Calculated properties

| crystal | space group | case | functional | remark | result |
|---|---|---|---|---|---|
| (CH3)3CNH2 adsorbed on the Ir(111) surface with 1.9 preadsorbed Cp ligands per nm² | - | supercell area of 1.61 nm² | optB88-vdW//rev-vdW-DF2 | the same calculation in rev-vdW-DF2 missed its lab check on clean surfaces; the layer has a lower arrangement that the search missed; the clean surface's cell may differ in width | change in adsorption energy from the clean surface (positive if weaker) 0.20 eV |
| RhSi | Pnma | Zr migration by the vacancy mechanism, on Rh's site, paired with a vacancy of Rh, axes b < a < c | optB86b-vdW on r2SCAN geometries | the same calculation in r2SCAN missed its lab check; may not be converged with the cell's size; an upper bound | activation energy of diffusion at a fixed vacancy concentration 2.18 eV |
| homogeneous gas-phase protolytic reaction between YCl3 and HI producing YCl2I and HCl | - | - | PW6B95-D3(BJ)//ωB97X-D3(BJ) | the same calculation in ωB97M-V missed its lab check on transition metals' reaction enthalpies | reaction enthalpy at 298 K 7.1 kJ/mol |
| indium gallium oxide (amorphous, 2 In per 1 Ga) | - | O atom (bonded to 2 In and 1 Ga; 2.94 Å from the defect) at an O vacancy holding one H (charge -1; as H on metal; the missing O was bonded to 2 In and 2 Ga; nearest metals In at 1.9 Å, Ga at 2.1 Å, In at 2.2 Å, Ga at 2.3 Å and Ga at 3.4 Å) | HSE06 on r2SCAN geometries | such values missed their lab check; a learned potential made the glass; it may ionize in a larger cell; metals trap two of the electrons, and in HSE06 such forms are almost never as stable as charge +1; includes a lasting rearrangement of the glass | quadrupole coupling C_Q of ¹⁷O 5.68 MHz |
| unmodified aluminum (111) | - | ordered monolayer of the phosphonic acid C11H25O4P (R-PO(OH)2 → RPO3H* + ½ H2, R = 11-hydroxyundecyl), packing density 3.63 molecules/nm², 1 per supercell | rev-vdW-DF2 | this kind of calculation missed its lab check; such changes were mostly too negative; a thicker slab binds a little more weakly | change in work function on coating -0.84 eV |
| amorphous multicomponent oxide with In, Ga and Zn cations in a mole ratio of 2:1:1 | - | O atom (bonded to 3 In and 1 Zn at 2.04 to 2.26 Å), quenched structure 8, no defects | r2SCAN with semicore states | such values missed their lab check; a learned potential made the glass | quadrupole coupling C_Q of ¹⁷O -3.53 MHz |
| c-Si | - | In_Si–Pt_Si pair, total magnetization (μB): 0 for q = +1, 1 for q = 0 | HISS | this method missed its lab check | transition level above valence band (+1/0) 0.49 eV; transition level below conduction band (+1/0) 0.93 eV |
| the aqueous cleavage of the Si-O bond of SiF3-OAl(OH)3⁻ (a cluster model of a silicate of Al) by H3PO4 | - | 3 further explicit waters, etchant at 1 mol/L, associative path | ωB97M-V/C-PCM//B3LYP-D4 | this method missed its lab check; includes the metal's uptake of water; the metal may hold too few waters; forms with a further bridge, which can be much lower, were left out | Gibbs energy of the fourth transition state relative to the separated reactants (H transfer, 25 °C) -3.2 kJ/mol; Gibbs energy of the fourth intermediate relative to the separated reactants (adduct, 25 °C) -9.4 kJ/mol; Gibbs energy of the fifth transition state relative to the separated reactants (Si-O breaks, 25 °C) 24.4 kJ/mol; Gibbs energy of the product complex relative to the separated reactants (25 °C) -1.3 kJ/mol |
| germanium vacancy (V_Ge) in the vicinity of the Ge(001)-Al2O3 interface | - | 7.6 Å inside the Ge from Ge/Al2O3 interface 1 (top (001) face of Ge), site with 4 bonds to Ge | TASK | one site in one model; a nearby site is lower; a lower state of another sort isn't counted; not converged with the cell's size; the same calculation in HSE06 missed its lab check | effective correlation energy U (charge -2) 0.36 eV |
| wurtzite GaN | P63mc | Mn on Ga's site next to O on N's site, charge 0, spin 5/2, about Cs symmetry, nucleus: N with 3 Ga at 1.90 to 1.92 Å and 1 Mn at 2.05 Å, 2.05 Å from the atom with the most spin, mean of 3 alike | DFT-HSE06 | - | isotropic ¹⁴N hyperfine coupling a 0.86 MHz; axial ¹⁴N hyperfine coupling b (A∥ = a + 2b) 0.32 MHz; quadrupole coupling eQVzz/h of ¹⁴N -1.42 MHz; field-gradient asymmetry η 0.06; net spin on the atom (in its Voronoi cell) 0.063 electrons; net s spin on the atom (in its PAW sphere) 0.001 electrons |
| alpha-quartz SiO2 | - | B_Si–S_O pair, charge 0, spin 1/2, about C1 symmetry, nucleus: O with 2 Si at 1.61 Å, 3.02 Å from the atom with the most spin | DD-PBE0 on HSE06 geometries | - | isotropic ¹⁷O hyperfine coupling a -7.59 MHz; axial ¹⁷O hyperfine coupling b (A∥ = a + 2b) -1.95 MHz; quadrupole coupling eQVzz/h of ¹⁷O -5.47 MHz; net spin on the atom (in its Voronoi cell) 0.015 electrons |
| (110) facet of NiF2 | - | reaction Ni* + 2 F* + 2 SiH4(g) → Ni vacancy + NiH2(g) + 2 SiH3F(g) at a top Ni atom (originally bonded to 5 F), 1.20 nm² supercell | r2SCAN+rVV10 | this method missed its lab check on which materials etch; another spin state is close in energy | overall reaction energy per atom removed 5.27 eV |
| amorphous In-Ga oxide (In:Ga = 1:1) | - | O atom (bonded to 2 In and 2 Ga; to 2 In and 1 Ga without the defect; 2.73 Å from the defect) at interstitial H (charge -1; as H on metal; nearest metals Ga at 1.8 Å, In at 2.1 Å, In at 2.3 Å, In at 3.0 Å and Ga at 3.3 Å) | DFT-r2SCAN | not checked against measurements; a learned potential made the glass; usually not the lowest form at this charge; without the cell's charged background, about 0.2 eV higher per unit of positive charge; with the core hole its sign may differ | initial-state O 1s binding-energy shift (relative to its element's mean in the defect-free film) -0.22 eV; initial-state O 1s binding-energy shift (relative to the same atom without the defect) -0.02 eV |
| monoclinic HfO2 | P21/c | Zr on Hf's site next to interstitial Cu, charge +2, spin 1/2, about C1 symmetry, nucleus: Zr with 7 O at 2.04 to 2.26 Å, part of the defect, 3.8 Å from the atom with the most spin | PBEsol on HSE06 geometries | - | net spin on the atom (in its Voronoi cell) 0.003 electrons |
| SiC | P63mc | substitutional Sc on the Si site at the C core of the basal 90° Shockley partial dislocation, 4H polytype, Burgers vector 1/3⟨1-100⟩, line along ⟨11-20⟩, glide plane (0001), core structure: glide set, with the double-period reconstruction, one defect per 12.3 Å of line | DFT-r2SCAN | not checked against measurements | transition level above the bulk valence band (0/-1, at the core) 0.85 eV; transition level above the bulk valence band (0/-1, in the bulk) 0.23 eV |
| gaseous V(NtBu)Br3 | - | name: tribromo(tert-butylimido)vanadium | ωB97M-V//ωB97X-D3(BJ) | not checked against measurements; far from the other functionals; the double hybrid and the other functionals disagree | anion vertical detachment energy 3.68 eV |
| indium zinc oxide (amorphous, 5 In per 1 Zn) | - | O atom (neighbours In at 2.11 Å (which has 5 O), In at 2.25 Å (6 O), In at 2.30 Å (5 O), In at 2.34 Å (6 O); 2.25 Å from the defect) at an O vacancy (charge +2; the missing O was bonded to 4 In; nearest metals In at 2.3 Å, In at 2.7 Å, In at 2.7 Å, In at 2.8 Å and In at 3.4 Å), 1 eV smearing, energy calibration from the experimental ZnO peak position | r2SCAN with a full core hole | not checked against measurements; a learned potential made the glass | peak cross-section of the O K-edge absorption (1st of 2 peaks) 1.38 Mb; peak cross-section of the O K-edge absorption (2nd of 2 peaks) 0.74 Mb |
| Hf0.25Zr0.75O2 + 6.25 at.% Ca (cation basis), orthorhombic Pbca, antipolar, with 3.12% of O sites empty to balance the dopant charge | - | zero pressure, one Zr23Hf7Ca2O62 SQS | DFT-r2SCAN | not checked against measurements | shortest edge of the pseudocubic cell 5.038 Å; middle edge of the pseudocubic cell 5.129 Å; longest edge of the pseudocubic cell 5.276 Å |
| bare TiN(100) | - | intact adsorbed SiF2, coverage 0.86 per nm² | r2SCAN on r2SCAN+rVV10 geometries | - | work function with the adsorbate 3.43 eV |
| In-O bond breaking by H2SO4(aq) in In2O3 modeled as an In(OH)2(H2O)-OIn(OH)2(H2O) cluster | - | with 3 extra waters treated explicitly, 1 mol L⁻¹ preassembled etchant, metal first coordinates the incoming group | LC-ωPBE-D3(BJ)/SMD//B3LYP-D4 | this method missed its lab check; includes the metal's uptake of water; the metal may hold too few waters; forms with a further bridge, which can be much lower, were left out | Gibbs energy of the intermediate relative to the separated reactants (with the bond whole and a new group other than water on the metal, 25 °C) -152.1 kJ/mol; Gibbs energy of the second transition state relative to the separated reactants (In-O breaks, 25 °C) -94.6 kJ/mol; Gibbs energy of the product complex relative to the separated reactants (25 °C) -117.0 kJ/mol |
| monoclinic Hf0.75Zr0.25O2, space group P21/c, with Ti substituted on 6.25% of the cation sublattice | - | zero pressure, one Hf23Zr7Ti2O64 SQS | DFT-r2SCAN | not checked against measurements | mean optical permittivity 4.74 |
| amorphous In-Ga-Zn oxide (In:Ga:Zn = 3:1:1) | - | O atom (bonded to 2 In and 1 Zn at 1.93 to 2.11 Å), defect-free, quenched sample 8 | LAK on r2SCAN geometries | such values missed their lab check; a learned potential made the glass | quadrupole coupling C_Q of ¹⁷O 3.89 MHz |
| diamond-cubic Ge | Fd-3m | B on Ge's site next to S on Ge's site, at the measured lattice, charge 0, spin 1/2, about Cs symmetry, nucleus: Ge with 4 Ge at 2.44 to 2.45 Å, 3.94 Å from the atom with the most spin, mean of 2 alike | DD-PBE0 on HSE06 geometries | the isotropic part lacks core polarization | isotropic ⁷³Ge hyperfine coupling a -15.9 MHz; axial ⁷³Ge hyperfine coupling b (A∥ = a + 2b) -1.12 MHz |
| Zn on Al's site near the interface of amorphous Al2O3 on amorphous InGaZnO4 | - | 0.4 Å into the amorphous Al2O3 from interface 2, at a site bonded to 4 O | HISS | one site in one model; involves a charge at which the stack's own anions bond to each other; the same calculation in HSE06 missed its lab check | transition level above valence band of amorphous InGaZnO4 (+1/-1) 1.67 eV |
| gaseous Si3H8 | - | name: trisilane | binary-encounter-Bethe (BEB) theory on Hartree-Fock orbitals with an ωB97M-V threshold | this method missed its lab check | peak total electron-impact ionization cross section 12.9 Å² |
| tetragonal P42/nmc Hf0.5Zr0.5O2 co-doped with Y on 3.12% of cation sites and F on 1.56% of anion sites | - | zero pressure, one Zr16Hf15YO63F SQS | r2SCAN+rVV10 | - | effective coordination number of O 3.3; mean bond length of O 2.148 Å; effective coordination number of F 3.3; mean bond length of F 2.257 Å |
| α-CaF2 | - | Na_Ca–V_F pair, ground-state configuration in each charge state | DD-r2SCAN | the supercell may bias an open shell's anisotropy; not checked against measurements | isotropic principal value of the elastic dipole (positive if it expands the crystal) (charge -1, Fermi level at the valence band top) 3.0 eV |
| tetragonal BaTiO3 | P4mm | Li on Ti's site, with the pure elements as reservoirs | rev-vdW-DF2 with HSE06 band edges | the perfect host is probably unstable at 0 K; not checked against measurements | formation energy with Fermi level in mid gap 5.93 eV; most stable charge with Fermi level in mid gap -3 e |
| Mg in place of one Ta atom 3.7 Å below the N-terminated ε-TaN(10-11) surface | - | - | rev-vdW-DF2 | - | height of Mg above the clean surface's top atoms -3.70 Å; displacement of Mg from the lattice site 0.01 Å; distance from Mg to the nearest N 2.17 Å; distance from Mg to the nearest Ta 2.91 Å; Bader charge of Mg 1.63 e; largest displacement of a host atom 0.07 Å |
| hydrogenated amorphous silicon (a-Si:H) containing 10% hydrogen (H12Si108 supercell) | - | reaction Si-H + NH3 → Si-NH2 + H2 of one molecule with one Si-H bond, at one 1.5 Å bond picked as typical, with the attacked Si bonded to H at 1.50, Si at 2.33, Si at 2.35 and Si at 2.48 Å, and the leaving H to 1 Si, in the product | r2SCAN+rVV10 | a learned potential made the glass | Bader charge of the attacked Si 0.86 e; Bader charge of the molecule's N -1.61 e |
| N_O-H complex near the a-Al2O3/a-InGaZn4O7 interface | - | at a depth of 2.2 Å in amorphous InGaZn4O7 from interface 1 | DFT-r2SCAN | one site in one model; not checked against measurements | binding energy (positive if bound) relative to a free H atom (charge 0 before and after) 4.06 eV; binding energy (positive if bound) relative to a free H atom (Fermi level at mid-gap of amorphous InGaZn4O7) 4.06 eV; binding energy (positive if bound) relative to a free H atom (Fermi level at the CBM of amorphous InGaZn4O7) 3.76 eV |
| SiH3SiH2SiH2 adsorbed on (111)-oriented, Ni/Si-terminated NiSi after predeposition of 7.8 Ni atoms per nm² | - | supercell area of 1.16 nm² | rev-vdW-DF2 | an adsorbate has partly split; an adsorbed state may be short-lived | net Bader charge on the adsorbate 0.28 e; work function change on adsorption 0.03 eV; highest harmonic wavenumber of the adsorbate 2140 cm-1 |